Computed values

crystal & space group & method & n(0) & high-frequency dielectric constant ε$_{∞}$ & n(589 nm) & static electronic birefringence & optical anisotropy Δn (589 nm) & photon energy at which the direct absorption coefficient reaches 1 μm⁻¹ [eV] \\
\hline
Na$_{2}$BePH & P2$_{1}$/m, No. 11 & r2SCAN shifted to the HSE06 gap & 2.32 & 5.40 & 2.65 & 0.312 & 0.584 & 2.66 \\